When a (100) film of Pt₂Pd₃ (~8 Å thick ({211} of the parent cubic lattice), outermost Pd replaced by Ru) is calculated with WC, the electron work function is 5.02 eV.
When ZrTiSi₂ (010) [Pmc2₁, No. 26] (10.3 Å thick) is calculated with GGA-PBEsol, the electron work function is 3.80 eV.
When a (110) film of GaBi (about 13 Å thick, with As for the outermost Bi) is calculated with GGA-PBE, the electron work function is 4.33 eV.
When a (010) slab of nickel monosilicide (NiSi) [Pmmn, No. 59] (16.3 Å thick) is calculated with GGA-PBE, the electron work function is 4.83 eV. As measured, NiSi (Pnma) has a work function of 4.82 eV.
When Zr₂Ta₃ (0001) [R-3m, No. 166] (4.9 Å thick) is calculated with RPBE, the electron work function is 3.01 eV.
We ran GGA-PBEsol on MnP-type platinum silicide (100) (11.2 Å thick) and found that its electron work function is 5.03 eV. As measured, PtSi (Pnma) has a work function of 5.4 eV (approximate mid-value of reported values).
When a (111) film of nickel (Ni) (roughly 10 Å in thickness, outermost Ni sites occupied by Co) is calculated with GGA-PBEsol, the electron work function is 5.26 eV.
We ran HSE06 on bismuth substituting for tungsten (Bi_W) in a sheet of tungsten ditelluride (WTe₂) (-0.75% in-plane biaxial strain, 14.3% Bi doping) (remark: doubtful: the step to a band edge, which was taken from another method's bands, may not hold here) and found that its electron work function is 4.59 eV.